Computed values

Calculations on 2H-CrS2 with PBEsol+DMFT yield a maximum dynamically screened moment of a d shell in the paramagnetic state of 0.104 μ_B and a max. d-shell μ_inst of 1.956 μ_B.
With PBEsol+DMFT, we obtain for cubic NbWMn4 (space group F-43m) a maximum dynamically screened moment of a d shell in the paramagnetic state of 0.752 μ_B and a max. d-shell μ_inst of 2.175 μ_B.
Calculations on a neutral Fe-site vacancy (VFe) in monoclinic FeCoP4 (space group P2/m) (cell size N_atoms = 24) with PBEsol+DMFT yield a maximum dynamically screened moment of a d shell in the paramagnetic state of 0.193 μ_B and a max. d-shell μ_inst of 1.571 μ_B.
Calculations on a (110) slab of cubic W3Cr (space group Fm-3m) (d_slab = 4.4 Å) with PBEsol+DMFT yield a maximum dynamically screened moment of a d shell in the paramagnetic state of 0.287 μ_B, a max. d-shell μ_inst of 2.008 μ_B and a mass enhancement factor of 1.095.
Calculations on Mn12AlGa3 (space group Im-3m) with PBEsol+DMFT yield a maximum dynamically screened moment of a d shell in the paramagnetic state of 1.864 μ_B and a max. d-shell μ_inst of 2.606 μ_B.
Calculations on orthorhombic MoNiP (space group Pnma) with PBEsol+DMFT yield a maximum dynamically screened moment of a d shell in the paramagnetic state of 0.197 μ_B, a max. d-shell μ_inst of 1.769 μ_B and a mass enhancement factor of 1.195.
With PBEsol+DMFT, we obtain for orthorhombic W2Ir3Co3 (space group Amm2) a maximum dynamically screened moment of a d shell in the paramagnetic state of 0.329 μ_B and a max. d-shell μ_inst of 1.498 μ_B.
With PBEsol+DMFT, we obtain for orthorhombic Sr4FePtO8 (space group Cmmm) a maximum dynamically screened moment of a d shell in the paramagnetic state of 3.784 μ_B and a max. d-shell μ_inst of 3.922 μ_B.
Calculations on a neutral Se-site vacancy (v_Se) (site 1 of 4) in monoclinic MoVS2Se2 (space group Pm) (cell size N_atoms = 24) with PBEsol+DMFT yield a maximum dynamically screened moment of a d shell in the paramagnetic state of 0.313 μ_B and a max. d-shell μ_inst of 1.851 μ_B.
Calculations on Zr on the Fe site (ZrFe) in L12 Fe3Ge (x_Zr = 16.7%) with PBEsol+DMFT yield a maximum dynamically screened moment of a d shell in the paramagnetic state of 2.339 μ_B and a max. d-shell μ_inst of 2.611 μ_B.
Calculations on orthorhombic Co7Ni (space group Immm) with PBEsol+DMFT yield a maximum dynamically screened moment of a d shell in the paramagnetic state of 0.840 μ_B, a max. d-shell μ_inst of 1.641 μ_B and a mass enhancement factor of 2.395.
Calculations on Hf on the vanadium site (Hf_V) in orthorhombic VGa2O4 (space group Imma) (1/4 substitution) with PBEsol+DMFT yield a maximum dynamically screened moment of a d shell in the paramagnetic state of 2.910 μ_B and a max. d-shell μ_inst of 2.994 μ_B.
Calculations on a neutral Pd-site vacancy (VPd) (next to 2 Co, 6 Ni and 5 Pd) in monoclinic Co3Pd2Ni5 (space group Cm) (cell size N_atoms = 30) with PBEsol+DMFT yield a maximum dynamically screened moment of a d shell in the paramagnetic state of 1.514 μ_B and a max. d-shell μ_inst of 1.857 μ_B.
Calculations on Mg substituting for Si in CuSiO3 (space group Pmma) (12.5% Mg) with PBEsol+DMFT (remark: not the ground state; doubtful: the run may have ended in a false, metastable or unconverged electronic or spin state) yield a maximum dynamically screened moment of a d shell in the paramagnetic state of 0.905 μ_B and a max. d-shell μ_inst of 0.962 μ_B.
With PBEsol+DMFT, we obtain for Hf on the Ti site (HfTi) (next to 1 C and 5 O) in triclinic Ti4CO5 (space group P-1) (1/12 substitution) a maximum dynamically screened moment of a d shell in the paramagnetic state of 0.141 μ_B and a max. d-shell μ_inst of 1.404 μ_B.
Calculations on a (0001) slab of rhombohedral V3C2 (space group R-3c) (d_slab = 4.6 Å) with PBEsol+DMFT yield a maximum dynamically screened moment of a d shell in the paramagnetic state of 0.158 μ_B, a max. d-shell μ_inst of 1.780 μ_B and a mass enhancement factor of 1.216.
Calculations on Br substituting for O (site 4 of 4) in TiVO4 (space group P21/m) (1 in 16) with PBEsol+DMFT yield a maximum dynamically screened moment of a d shell in the paramagnetic state of 1.909 μ_B and a max. d-shell μ_inst of 2.223 μ_B.
Calculations on tetragonal Mn2FeInN (space group P4/mmm) with PBEsol+DMFT yield a maximum dynamically screened moment of a d shell in the paramagnetic state of 3.077 μ_B and a max. d-shell μ_inst of 3.351 μ_B.
Calculations on a neutral Rh-site vacancy (VRh) (4-fold site) in hexagonal MnRh6SiAs3 (space group P-6m2) (cell size N_atoms = 33) with PBEsol+DMFT yield a maximum dynamically screened moment of a d shell in the paramagnetic state of 4.065 μ_B and a max. d-shell μ_inst of 4.136 μ_B.
Calculations on Sb on the Ni site (SbNi) (site 2 of 2) in monoclinic NiWO4 (space group C2/m) (1/4 substitution) with PBEsol+DMFT yield a maximum dynamically screened moment of a d shell in the paramagnetic state of 1.889 μ_B and a max. d-shell μ_inst of 1.928 μ_B.
Calculations on neutral antisite Ge on the Mn sublattice (GeMn) in tetragonal CaCoMnGe2 (space group I-4m2) (cell size N_atoms = 25) with PBEsol+DMFT yield a maximum dynamically screened moment of a d shell in the paramagnetic state of 2.733 μ_B and a max. d-shell μ_inst of 3.103 μ_B.
Calculations on Co on the Ni site (CoNi) in tetragonal NiZrGeAs (space group P4/nmm) (1/8 substitution) with PBEsol+DMFT yield a maximum dynamically screened moment of a d shell in the paramagnetic state of 0.930 μ_B and a max. d-shell μ_inst of 1.565 μ_B.
With PBEsol+DMFT, we obtain for Zn on the Fe site (ZnFe) in cubic HfCrFeAl (space group F-43m) (1/8 substitution) a maximum dynamically screened moment of a d shell in the paramagnetic state of 2.987 μ_B and a max. d-shell μ_inst of 3.317 μ_B.
With PBEsol+DMFT, we obtain for a neutral N-site vacancy (VN) in tetragonal Mn3AgN (space group P-4m2) (cell size N_atoms = 30) a maximum dynamically screened moment of a d shell in the paramagnetic state of 3.765 μ_B and a max. d-shell μ_inst of 3.876 μ_B.